Calculated properties

DFT-PBEsol gives O9Sr3Y4 (R3) a mean atomic volume of 15.8 Å³/atom.

DFT (LDA) predicts that L12 InNi3 (+5.4% shear strain between [110] and [001]) has a total magnetic moment per atom of 0.15 μB per atom.